With HSE, we obtain for an Si₂=N• dangling bond with added H near the polar-face Si3N4/Al0.25Ga0.75N interface (1.8 Å into the amorphous Si3N4 from interface 2, the N face, (000-1), of Al0.25Ga0.75N against Si3N4) (remark: one site in one model; a lower structure may be missing; not checked against measurements) a passivation energy referenced to molecular H2 (negative = exothermic, E_F at mid-gap of Al0.25Ga0.75N) of -2.25 eV.

Calculations on a copper-on-germanium substitution in rutile GeO2 (charge -2, spin 1/2, about C2h symmetry, nucleus: O with 2 Ge at 1.80 to 1.81 Å and 1 Cu at 2.00 Å, 2.0 Å from the atom with the most spin, mean of 2 alike) with HSE (remark: the sign means little, as η is near 1) yield a ¹⁷O quadrupolar coupling constant C_Q of -7.20 MHz and an electric field gradient asymmetry parameter of 0.92.